Computed values

* ordered Mg₀.₅Zn₀.₅O (space group I4̄2d, tetragonal), manganese substituting for zinc, under +0.75% of biaxial strain in the (001) plane, 1 in 8: SCAN net spin magnetization integrated over the cell 5 μ_B, highest spin magnetic moment among all atomic sites 4.394 μ_B
* europium dicarbide (EuC₂) (space group I4/mmm, tetragonal), (100) surface plane, 9.5 Å film: DFT-HSE06 near-Fermi-level density of states (DOS, window half-width ≈ 0.2 eV) 0.288 states/eV per atom, degree of spin polarisation around EF 75.63 %, highest spin magnetic moment among all atomic sites 6.831 μ_B
* Au6Cu5 (space group Immm), (001) surface, 17.8 Å film: EAM (force field) surface energy 1.34 J m⁻²
* (101) ThCr2Si2-type BaRu₂As₂ surface (space group I4/mmm, tetragonal), 3.9 Å film: DFT-PBEsol surface energy 1.40 J m⁻²
* CoRhSb₄ (space group Pc, monoclinic): DFT-PBEsol near-Fermi-level density of states (DOS, window half-width ≈ 0.4 eV) 0.243 states/eV per atom, enthalpy of mixing ΔH_mix from the P21/c end members RhSb₂ and CoSb₂ 11.34 meV per atom
* Hf₃ZrSe₃Te₅ (space group P3m1, trigonal): r²SCAN+D3(BJ) near-Fermi-level density of states (DOS, window half-width ≈ 0.4 eV) 0.159 states/eV per atom
* Sr₂Zn₂In₅Ga (space group Amm2, orthorhombic): DFT (LDA) (remark: doubtful: it includes the strain energy of another functional's geometry) enthalpy of mixing ΔH_mix from the I4mm end members SrZnIn₃ and SrZnGa₃ 0.239 meV per atom
* Pd3Ni3In14 (space group R3m), Pb substituting for In (next to 4 In and 3 Ni), 1 in 28: r²SCAN-L (remark: doubtful: the k-mesh, or the interpolation on it, may be too coarse) near-Fermi-level density of states (DOS, window half-width ≈ 0.4 eV) 0.250 states/eV per atom
* (110) TiRh₈ surface (space group I4/mmm, tetragonal), 17.1 Å film: DFT-HSE06 electron work function 4.80 eV
* (100) LaSc₂Ga₂ surface (space group I4/mmm, tetragonal), 8.8 Å film: DFT-r2SCAN mean nearest-neighbour distance 2.744 Å, film thickness t from the outermost nuclear positions 6.638 Å, minimum interatomic distance 2.414 Å
* Zn4SiGe3O12 (space group P-1): DFT-PBEsol E_f -1.74 eV per atom
* Y3Ru3Zn8 (space group C2/m), neutral Ru interstitial, 28-atom cell: DFT-HSE06 near-Fermi-level density of states (DOS, window half-width ≈ 0.4 eV) 0.442 states/eV per atom